DFT results

Task: estimate the DFT-HSE06 result for a nanosheet of Ge2S3Se (lattice parameters set to Sn2S3Se values) (remark: doubtful).
Answer: VBM depth below vacuum 6.9 eV

Q: What does HSE03 give for a nanosheet of BiSbSe3 (under an in-plane biaxial strain of +1.2%) (remark: doubtful)?
A: The VBM depth below vacuum is 6.0 eV.

Task: estimate the DFT-r2SCAN result for a nanosheet of molybdenum oxide MoO2 (under an in-plane biaxial strain of +2%).
Answer: VBM depth below vacuum 6.7 eV

Task: estimate the DFT-PBE result for a sheet of Sb4Se3Te3 (+1.5% biaxial strain in its plane).
Answer: VBM depth below vacuum 5.2 eV

Task: estimate the PW91 result for a sheet of HfSeTe.
Answer: VBM depth below vacuum 4.9 eV

Q: What does HSE06@PBE give for a sheet of TlGaTe2 (+0.75% uniaxial strain in its plane, at right angles to a shortest lattice vector) (remark: doubtful)?
A: The VBM depth below vacuum is 5.1 eV.

Task: estimate the DFT-r2SCAN result for a nanosheet of WSSe.
Answer: VBM depth below vacuum 5.6 eV

Q: What does PBE0@PBE give for a nanosheet of GaSBr (under an in-plane biaxial strain of +1%)?
A: The VBM depth below vacuum is 7.4 eV.